{"formula": "InGa2AlAs4", "sg": "I-4, No. 82", "xc": "MS-B86bl", "volume per atom [Å³/atom]": 24.6}
{"formula": "KMgZnBO3Br2", "sg": "R3, No. 146", "xc": "r²SCAN", "remark": "without LO-TO splitting", "top zone-centre optical mode [cm^-1]": 1267}